Simulation summary

zinc at the coincidence-lattice interface between Ru(0001) and the Ta-terminated (0001) face of WC-type TaN, most favorable segregation site, 1 solute per 1.01 nm², supercell with 16:13 surface cells, rotation angle 13.9°, in-plane strains in TaN of 2.2% and 2.2% by r²SCAN (remark: an idealized interface, with no sites tried inside the TaN) → minimum Zn-Ru distance from the solute 2.50 Å, minimum Zn-Ta distance from the solute 2.55 Å, Bader charge of solute Zn 0.09 e, Voronoi volume of the Zn solute 14.1 Å³